{"formula": "Sr2TaN3", "sg": "C2/c", "xc": "r2SCAN+rVV10", "elongation of the equilibrium shape": 1.18, "flatness of the equilibrium shape": 1.201, "share of the equilibrium shape on its main form of face [%]": 37, "mean surface energy of the equilibrium shape [J/m²]": 1.15, "formation energy of a 5 nm particle [eV per atom]": -1.228, "sphericity of the equilibrium shape": 0.87}
{"formula": "Sc3SbTe2", "sg": "Immm", "xc": "r2SCAN+rVV10", "elongation of the equilibrium shape": 1, "flatness of the equilibrium shape": 1.02, "mean surface energy of the equilibrium shape [J/m²]": 0.60, "formation energy of a 5 nm particle [eV per atom]": -1.123, "sphericity of the equilibrium shape": 0.82}
{"formula": "Ti8GeSi7", "sg": "P-1", "xc": "r2SCAN", "elongation of the equilibrium shape": 1.23, "flatness of the equilibrium shape": 1.01, "mean surface energy of the equilibrium shape [J/m²]": 1.76, "formation energy of a 5 nm particle [eV per atom]": -0.552, "sphericity of the equilibrium shape": 0.89}
{"formula": "niobium silicide Nb2Si", "sg": "I4/mcm", "xc": "r2SCAN", "elongation of the equilibrium shape": 1, "flatness of the equilibrium shape": 1.116, "mean surface energy of the equilibrium shape [J/m²]": 2.55, "formation energy of a 5 nm particle [eV per atom]": -0.311, "sphericity of the equilibrium shape": 0.97}
{"formula": "Ag2HgSiSeS3", "sg": "Cm", "xc": "r2SCAN+rVV10", "elongation of the equilibrium shape": 1.1, "share of the equilibrium shape on its main form of face [%]": 31, "sphericity of the equilibrium shape": 0.93}
{"formula": "zirconium carbide Zr3C", "sg": "R-3m", "xc": "r2SCAN", "elongation of the equilibrium shape": 1, "flatness of the equilibrium shape": 1.111, "share of the equilibrium shape on its main form of face [%]": 32, "mean surface energy of the equilibrium shape [J/m²]": 1.75, "formation energy of a 5 nm particle [eV per atom]": -0.207, "sphericity of the equilibrium shape": 0.93}
{"formula": "ErCuW2O8", "sg": "P2/c", "xc": "r2SCAN", "elongation of the equilibrium shape": 1.366, "flatness of the equilibrium shape": 1.2, "share of the equilibrium shape on its main form of face [%]": 29, "mean surface energy of the equilibrium shape [J/m²]": 0.62, "formation energy of a 5 nm particle [eV per atom]": -2.416, "sphericity of the equilibrium shape": 0.88}
{"formula": "Sc4Se3S2", "sg": "C2/m", "xc": "r2SCAN", "elongation of the equilibrium shape": 1.04, "flatness of the equilibrium shape": 1.066, "share of the equilibrium shape on its main form of face [%]": 62, "mean surface energy of the equilibrium shape [J/m²]": 0.51, "formation energy of a 5 nm particle [eV per atom]": -1.926, "sphericity of the equilibrium shape": 0.83}
{"formula": "Ta4N5", "sg": "I4/m", "xc": "r2SCAN", "elongation of the equilibrium shape": 1, "flatness of the equilibrium shape": 1.02, "share of the equilibrium shape on its main form of face [%]": 60, "mean surface energy of the equilibrium shape [J/m²]": 1.595, "formation energy of a 5 nm particle [eV per atom]": -1.108, "sphericity of the equilibrium shape": 0.83}
{"formula": "thorium nickel boride Th2Ni5B4", "sg": "C2/m", "xc": "r2SCAN", "elongation of the equilibrium shape": 1.14, "flatness of the equilibrium shape": 1.05, "share of the equilibrium shape on its main form of face [%]": 25, "mean surface energy of the equilibrium shape [J/m²]": 1.919, "formation energy of a 5 nm particle [eV per atom]": -0.337, "sphericity of the equilibrium shape": 0.94}
{"formula": "ytterbium aluminum germanide YbAl2Ge2", "sg": "P-3m1", "xc": "r2SCAN", "elongation of the equilibrium shape": 1.01, "flatness of the equilibrium shape": 1, "share of the equilibrium shape on its main form of face [%]": 42, "mean surface energy of the equilibrium shape [J/m²]": 0.938, "formation energy of a 5 nm particle [eV per atom]": -0.343, "sphericity of the equilibrium shape": 0.94}
{"formula": "Zr2V2FeCo", "sg": "Amm2", "xc": "r2SCAN", "elongation of the equilibrium shape": 1.02, "flatness of the equilibrium shape": 1.05, "mean surface energy of the equilibrium shape [J/m²]": 2.203, "formation energy of a 5 nm particle [eV per atom]": 0.158, "sphericity of the equilibrium shape": 0.96}
{"formula": "intermetallic Ti5ZnGa3", "sg": "P63/mcm", "xc": "r2SCAN", "elongation of the equilibrium shape": 1, "flatness of the equilibrium shape": 1.06, "share of the equilibrium shape on its main form of face [%]": 41.4, "mean surface energy of the equilibrium shape [J/m²]": 1.85, "formation energy of a 5 nm particle [eV per atom]": -0.232, "sphericity of the equilibrium shape": 0.96}
{"formula": "rock-salt ScSb", "xc": "r2SCAN+rVV10", "elongation of the equilibrium shape": 1, "flatness of the equilibrium shape": 1, "share of the equilibrium shape on its main form of face [%]": 100, "mean surface energy of the equilibrium shape [J/m²]": 0.751, "formation energy of a 5 nm particle [eV per atom]": -0.955, "sphericity of the equilibrium shape": 0.81}
{"formula": "intermetallic KIn2Bi3", "sg": "P-421m", "xc": "r2SCAN+rVV10", "elongation of the equilibrium shape": 1.07, "flatness of the equilibrium shape": 1, "share of the equilibrium shape on its main form of face [%]": 42, "mean surface energy of the equilibrium shape [J/m²]": 0.427, "formation energy of a 5 nm particle [eV per atom]": -0.103, "sphericity of the equilibrium shape": 0.96}
{"formula": "silver hafnium fluoride Ag3Hf2F14", "sg": "P-1", "xc": "r2SCAN", "elongation of the equilibrium shape": 1.14, "flatness of the equilibrium shape": 1.21, "share of the equilibrium shape on its main form of face [%]": 23, "mean surface energy of the equilibrium shape [J/m²]": 0.43, "formation energy of a 5 nm particle [eV per atom]": -2.695, "sphericity of the equilibrium shape": 0.877}
{"formula": "Zr5SiSb3", "sg": "P63/mcm", "xc": "r2SCAN", "elongation of the equilibrium shape": 1.06, "flatness of the equilibrium shape": 1, "share of the equilibrium shape on its main form of face [%]": 50, "mean surface energy of the equilibrium shape [J/m²]": 1.26, "formation energy of a 5 nm particle [eV per atom]": -0.683, "sphericity of the equilibrium shape": 0.93}
{"formula": "intermetallic Mg3Pd3Zn2", "sg": "Immm", "xc": "r2SCAN+rVV10", "elongation of the equilibrium shape": 1.04, "flatness of the equilibrium shape": 1.01, "mean surface energy of the equilibrium shape [J/m²]": 1.412, "formation energy of a 5 nm particle [eV per atom]": -0.383, "sphericity of the equilibrium shape": 0.95}
{"formula": "magnesium aluminum sulfide Mg2Al2S5", "sg": "P-3m1", "xc": "r2SCAN+rVV10", "elongation of the equilibrium shape": 1, "flatness of the equilibrium shape": 5.09, "share of the equilibrium shape on its main form of face [%]": 74, "mean surface energy of the equilibrium shape [J/m²]": 0.28, "formation energy of a 5 nm particle [eV per atom]": -1.386, "sphericity of the equilibrium shape": 0.60}
{"formula": "intermetallic BaZnIn", "sg": "C2/m", "xc": "r2SCAN+rVV10", "elongation of the equilibrium shape": 1.31, "flatness of the equilibrium shape": 1.05, "share of the equilibrium shape on its main form of face [%]": 29, "mean surface energy of the equilibrium shape [J/m²]": 0.61, "formation energy of a 5 nm particle [eV per atom]": -0.272, "sphericity of the equilibrium shape": 0.90}
{"formula": "SrTeO4", "sg": "Pbcn", "xc": "r2SCAN", "elongation of the equilibrium shape": 1.01, "flatness of the equilibrium shape": 1.156, "share of the equilibrium shape on its main form of face [%]": 38, "mean surface energy of the equilibrium shape [J/m²]": 0.70, "formation energy of a 5 nm particle [eV per atom]": -1.875, "sphericity of the equilibrium shape": 0.92}
{"formula": "Mn5Fe5Si6", "sg": "Amm2", "xc": "r2SCAN", "elongation of the equilibrium shape": 1.02, "flatness of the equilibrium shape": 1.09, "mean surface energy of the equilibrium shape [J/m²]": 1.989, "formation energy of a 5 nm particle [eV per atom]": -0.155, "sphericity of the equilibrium shape": 0.97}
{"formula": "scandium titanium nitride Sc2TiN3", "sg": "P-3m1", "xc": "r2SCAN", "elongation of the equilibrium shape": 1.01, "flatness of the equilibrium shape": 1, "share of the equilibrium shape on its main form of face [%]": 100, "mean surface energy of the equilibrium shape [J/m²]": 1.39, "formation energy of a 5 nm particle [eV per atom]": -1.966, "sphericity of the equilibrium shape": 0.81}
{"formula": "MnP-type ZrTe", "xc": "r2SCAN+rVV10", "elongation of the equilibrium shape": 1.08, "flatness of the equilibrium shape": 1.01, "share of the equilibrium shape on its main form of face [%]": 46, "mean surface energy of the equilibrium shape [J/m²]": 1.022, "formation energy of a 5 nm particle [eV per atom]": -0.837, "sphericity of the equilibrium shape": 0.92}